Computed values

interstitial nitrogen in the asymmetric Σ75 52.2° grain boundary (3 -4 0)/(2 -11 10) of body-centred cubic molybdenum, MLFF-screened site, rank 47 out of 147 counting from the most stable, areal solute concentration 0.67 atoms/nm²; r2SCAN (remark: not checked against measurements); segregation energy E_seg, referenced to the lowest-energy site in bulk Mo (negative means segregation is favorable) -1.37 eV